Ge on Al's site next to S on N's site in wurtzite AlN (space group P63mc) (charge -1, spin 1/2, about Cs symmetry, nucleus: S with 3 Al at 2.18 to 2.20 Å and 1 Ge at 2.52 Å, part of the defect, 2.52 Å from the atom with the most spin) was studied in DD-PBE0 on HSE06 geometries (remark: the isotropic part lacks core polarization), where its isotropic ³³S hyperfine coupling a equals 88.3 MHz and its axial ³³S hyperfine coupling b (A∥ = a + 2b) equals 5.77 MHz.